Calculated properties

PBEsol on r2SCAN geometries gives dissolved Mn in TiN (Fm-3m) (rich limits set by the pure elements or spontaneous vacancies, ignoring other compounds) (remark: the same calculation in r2SCAN missed its lab check) an equilibrium Ea for N-vacancy-assisted diffusion from the ground-state site, Ti-rich of 4.48 eV and an equilibrium Ea for N-vacancy-assisted diffusion from the ground-state site, N-rich of 12.10 eV.